Calculated properties

Crystal  System  Theory  Remark  Activation barrier for ferroelectric switching [meV per formula unit]  Energy difference between the reversed and initial states at fixed dopant positions [meV per formula unit]  Half of the polarisation reversal 2P_s along the c-axis [μC cm⁻²]
N,Cl-codoped polar orthorhombic ZrO2 (Pca2_1) with N on 3.12% and Cl on 3.12% of the anion sites  Zr32O60N2Cl2 cell, zero applied stress, homogeneous P reversal with polar → spacer and spacer → polar layer transformation  DFT-PBEsol  not checked against measurements  71.5  68.8  41.1
polar o-ZrO2 co-doped on the cation sublattice with Zn (6.25%) and W (6.25%)  fully relaxed, one Zr28Zn2W2O64 SQS, uniform switching through the tetragonal P4_2/nmc structure  DFT (LDA)  not checked against measurements  27.0  -2.7  55.2